Calculated properties

compound  case  functional  remark  result
H/Si(110) at a coverage of one H on every top-layer Si atom  etch step (*Si)SiCl3 + HCl(g) → *SiH + SiCl4(g) (HCl breaking the last Si-Si back bond; once the site has reacted with 2 HCl), 1.25 nm² surface cell  r²SCAN+rVV10  its k-points omit Γ, so the gap may be too wide; may include the relief of strain in an etched pit  position of the slab's highest occupied electronic level after the step and loss of any gaseous product (vacuum level set to zero) -5.35 eV; vacuum-aligned lowest unoccupied level of the product slab, free of gaseous products -3.23 eV
initially clean m-ZrO$_{2}$($\bar{1}$11) with an adsorbed HCl density of 0.8 × 10¹⁴ cm⁻²  1.33 nm² surface cell  HSE06//r²SCAN+rVV10  -  slab VBM vs. vacuum -7.65 eV; E$_{CBM}$ − E$_{vac}$ of the slab -2.46 eV
Cl-substituted bixbyite In$_{2}$O$_{3}$(111) (initially bare, 1.7 O nm⁻² replaced, 2 Cl for each)  1.78 nm² surface cell  r²SCAN+rVV10  -  slab VBM vs. vacuum -7.11 eV; E$_{CBM}$ − E$_{vac}$ of the slab -5.62 eV
AlN(0001) with 75% of the surface Al atoms bearing NH$_{2}$ and 25% bearing NH$_{3}$  1.00 nm² supercell  HSE06-D3(BJ)//r²SCAN+rVV10  one edge is a state of the slab's back; the polar slab has an unscreened field  HOMO level of the slab relative to vacuum -5.87 eV; conduction-band edge of the slab with respect to the vacuum level -2.40 eV
amorphous HfOF2  1.39 nm² cell  r²SCAN+rVV10  one site of one small amorphous model  slab VBM vs. vacuum -8.98 eV; E$_{CBM}$ − E$_{vac}$ of the slab -3.72 eV
a-MoO$_{3}$ with 4.1 OH/nm² (Mo native oxide model)  inhibitor layer of trimethoxy(propyl)silane (bound by Si(nPr)(OMe)3 → SiC5H13O2* + CH3O*), in-plane cell area 1.46 nm², areal density of 0.7 molecules/nm²  r²SCAN+rVV10  one patch of a glass that a learned potential made; the reference surface relaxed to a lower form  HOMO level of the slab relative to vacuum -7.11 eV; conduction-band edge of the slab with respect to the vacuum level -5.36 eV
α-cristobalite SiO2(101) with 4.9 single silanols per nm²  etch step (*O)SiF3 + HBr(g) → *OH + SiBrF3(g) (HBr breaking the last Si-O back bond; once the site has reacted with 2 HF), 1.63 nm² cell  r²SCAN+rVV10  -  highest occupied orbital energy of the initial slab on the absolute vacuum scale -8.26 eV; lowest unoccupied level of the slab relative to the vacuum level before reaction -1.62 eV; position of the slab's highest occupied electronic level after the step and loss of any gaseous product (vacuum level set to zero) -8.15 eV; vacuum-aligned lowest unoccupied level of the product slab, free of gaseous products -1.52 eV
amorphous HfO2 with 6.7 OH per nm²  full inhibitor layer of phenylphosphonic acid (bound by PhPO3H2 + OH* → PC6H5O3* + H* + H2O), 1.19 nm² cell, 3.3 molecules per nm²  r²SCAN+rVV10  one patch of a glass that a learned potential made; the first product reacted further  HOMO level of the slab relative to vacuum -5.53 eV; conduction-band edge of the slab with respect to the vacuum level -1.44 eV
(100)-(2×1) Si$_{0.5}$Ge$_{0.5}$ with a single H on each dimer atom, having adsorbed 0.8 HCl per nm²  1.23 nm² surface cell  HSE06//r²SCAN+rVV10  a rebuilt layer, which a real surface needn't reach; one random arrangement of the alloy; r2SCAN+rVV10 missed its lab check on level shifts  slab VBM vs. vacuum -5.47 eV; E$_{CBM}$ − E$_{vac}$ of the slab -3.58 eV
bare anatase TiO2(101)  etch step *Ti + *OH + HBr(g) → *Ti-Br + H2O(g) (HBr turning OH into H2O; once the site has reacted with 1 HBr), 1.16 nm² cell  r²SCAN+rVV10  -  highest occupied orbital energy of the initial slab on the absolute vacuum scale -7.30 eV; lowest unoccupied level of the slab relative to the vacuum level before reaction -5.30 eV; outward dipole moment of the cell at the TS relative to the unreacted surface -0.09 e Å
amorphous Si2N2O with 1.7 NH2, 3.4 OH and 3.4 NH per nm²  etch step (*NH)2(*O)SiF + HF(g) + NH3(g) → (*NH)(*O)SiF2 + *NH2 + NH3(g) (HF breaking the Si-N back bond, with NH3 as the proton's relay), at the Si that starts bonded to F at 1.59, O at 1.64, N at 1.69 and N at 1.71 Å, whose 1.71 Å bond breaks, 1.18 nm² cell  r²SCAN+rVV10  its edge-sharing tetrahedra may be unusually reactive; one patch of a glass that a learned potential made; one site of one small amorphous model; the surface is metastable, as it has a lower form  position of the slab's highest occupied electronic level after the step and loss of any gaseous product (vacuum level set to zero) -5.51 eV; vacuum-aligned lowest unoccupied level of the product slab, free of gaseous products -1.11 eV; outward dipole difference per cell, μ$_{final}$ − μ$_{initial}$, between the surfaces after and before the step, with any gaseous product desorbed 0.01 e Å
uncovered GaN (10$\bar{1}$0) crystal face  etch step *Ga + *NH2 + HCl(g) → *Ga-Cl + NH3(g) (HCl turning NH2 into NH3; once the site has reacted with 2 HCl), 0.99 nm² surface cell  r²SCAN+rVV10  -  highest occupied orbital energy of the initial slab on the absolute vacuum scale -6.67 eV; lowest unoccupied level of the slab relative to the vacuum level before reaction -4.63 eV; position of the slab's highest occupied electronic level after the step and loss of any gaseous product (vacuum level set to zero) -7.06 eV; vacuum-aligned lowest unoccupied level of the product slab, free of gaseous products -5.02 eV
a-Si$_{3}$N$_{4}$ with 4.3 NH$_{2}$/nm² and 4.3 NH/nm²  etch step (*N)3Si(NH2) + HF(g) → (*N)3SiF + NH3(g) (HF replacing NH2), initial d(Si-N) = 1.73, 1.73, 1.79, 1.79 Å at the reacting Si, 1.73 Å bond broken, cell area 1.16 nm²  r²SCAN+rVV10  one patch of a glass that a learned potential made; one site of one small amorphous model; the surface is metastable, as it has a lower form  highest occupied orbital energy of the initial slab on the absolute vacuum scale -4.52 eV; lowest unoccupied level of the slab relative to the vacuum level before reaction -0.78 eV
initially unpassivated, dimerized germanium (100) in the buckled p(2×2) structure, after taking up 1.6 HCl per nm² by adsorption  1.28 nm² surface cell  r²SCAN+rVV10  this method missed its lab check on level shifts  slab VBM vs. vacuum -5.53 eV; E$_{CBM}$ − E$_{vac}$ of the slab -4.79 eV
GaF$_{3}$(01$\bar{1}$2) with an extra GaF$_{3}$ formula unit  2.01 nm² surface cell  r²SCAN+rVV10  -  slab VBM vs. vacuum -10.18 eV; E$_{CBM}$ − E$_{vac}$ of the slab -5.71 eV
initially bare wurtzite ZnO(10-10), after replacing 1.5 O per nm² by 2 Cl each  1.34 nm² cell  r²SCAN+rVV10  -  slab VBM vs. vacuum -6.46 eV; E$_{CBM}$ − E$_{vac}$ of the slab -5.14 eV
a-Al$_{2}$O$_{3}$ with a surface OH coverage of 7.2 per nm²  full inhibitor layer of butanal (bound by butanal → C4H8O*), in-plane cell area 1.11 nm², areal density of 4.5 molecules/nm²  r²SCAN+rVV10  one patch of a glass that a learned potential made; the slab has a lower form; this layer may not form  HOMO level of the slab relative to vacuum -5.39 eV; conduction-band edge of the slab with respect to the vacuum level -1.56 eV
hydroxylated h-La$_{2}$O$_{3}$(0001) with 10.0 OH nm⁻²  1.20 nm² supercell  r²SCAN+rVV10  the slab has a lower form; the surface has many forms, and lower ones may exist  HOMO level of the slab relative to vacuum -4.61 eV; conduction-band edge of the slab with respect to the vacuum level -0.85 eV
hydroxylated MgO(111), with 13.1 bridging OH per nm²  reaction O-H* + InMe3 → O-InMe2* + CH4 (first ligand exchange), 0.91 nm² supercell  r²SCAN+rVV10  -  top of the slab's occupied states referenced to vacuum after the step once any gaseous product has left -4.95 eV; vacuum-aligned lowest empty level of the slab after reaction and purge of any gaseous product -1.70 eV; μ$_{after}$ − μ$_{before}$ for the surface in this step (per cell, outward component, without any gaseous product) -0.58 e Å
4H-SiC(0001) with a monolayer of H (one on each outermost Si atom)  etch step (*C)3SiH + F(g) → (*C)3Si• + HF(g) (F• taking H), 0.98 nm² surface cell  r²SCAN+rVV10  on the hexagonally stacked one of this polytype's two terraces  highest occupied orbital energy of the initial slab on the absolute vacuum scale -6.14 eV; lowest unoccupied level of the slab relative to the vacuum level before reaction -3.29 eV; position of the slab's highest occupied electronic level after the step and loss of any gaseous product (vacuum level set to zero) -5.37 eV; vacuum-aligned lowest unoccupied level of the product slab, free of gaseous products -3.63 eV